{"compound": "orthorhombic V2MoGe6", "space_group": "#21", "system": "(0 0 1)-oriented surface, t_film = 6.6 Å", "method": "LDA+SOC", "near-Fermi-level density of states (DOS, window half-width ≈ 0.2 eV) [states/eV per atom]": 1.004, "maximum local spin moment [μ_B]": 1.051, "largest orbital moment magnitude on any atom [μ_B]": 0.020}